Simulation summary

* Hf3AlGe5 (Amm2): r2SCAN meta-GGA V/N 17.7 Å3/atom
* Cs3LaI6 (P42/m): r²SCAN+U ΔSCF, scaled to measurement estimated E_abs (Ce³⁺, lowest 4f→5d) 3.17 eV
* Ca2CdP2 (Cmc21): r²SCAN+rVV10 bulk modulus 54 GPa
* beta-Mn-type Mo3Al2C: DFT (PBEsol) magnetization M 0.00 μB/atom
* hexagonal WC (P-6m2), (11-20) surface: r2SCAN meta-GGA surface energy per unit area 4.05 J/m^2; vs experiment: WC (P-6m2): mean surface energy = 2.8 J/m²
* RbYBr4 (C2/c): r²SCAN+rVV10 magnetization M 0.00 μB/atom
* BiAl2S4 (P4/nnc), (100) surface: r²SCAN+rVV10 E_vac − E_VBM 6.59 eV
* Zr3P(110) (P42/n): DFT (PBEsol) surface energy per unit area 1.91 J/m^2
* AgZnGaSe3 (Cm): HSE06+D3 theoretical energy gap 1.20 eV
* TiNbOs(130) (Cmcm): r2SCAN meta-GGA surface energy per unit area 3.03 J/m^2
* Ca5VO6 (C2/m): r²SCAN+U (on a learned potential's structures, which DFT didn't relax again where its forces were small, with any size correction from that potential's own relaxations) migration energy Em of Cu_i along the easiest route 0.683 eV
* InGa4Sb5 (R3m): r²SCAN+rVV10 density ρ 5.61 g/cc, decomposition energy (negative if stable) 15 meV per atom, cohesive energy Ec 3.07 eV/atom
* RbCu2TaSe4 (Ama2): r²SCAN+rVV10 magnetization M 0.00 μB/atom
* PrNiBi2 (P4/nmm): r2SCAN meta-GGA V/N 25.7 Å3/atom
* AgPSe (Pnma): r2SCAN meta-GGA formation energy per atom -0.08 eV/atom
* Tl2GeS3 (P-1): r2SCAN meta-GGA density ρ 5.75 g/cc, decomposition energy (negative if stable) -5 meV per atom, cohesive energy Ec 3.33 eV/atom; vs experiment: density = 5.95 g/cm³ (triclinic, calculated from measured cell, X-ray)